## Cl4Li2Mg [Imma]
r2SCAN meta-GGA results
theoretical density: 2.12 g/cm³
formation energy ΔE_cp relative to the most competing phases: -4 meV/atom
E_coh per atom: 3.55 eV per atom

## C4ReSc2Ta [Immm]
DFT (PBE) results
net magnetic moment μ: 0.00 μB per atom

## monoclinic CsSnCl3 [P21/c]
r²SCAN+rVV10 results
ΔE_f: -1.72 eV per atom

## O2Ti [Pbcn]
r2SCAN meta-GGA results
calculated energy band gap: 2.71 eV
measured: O2Ti (phase not stated): band gap 3.0 eV (bulk)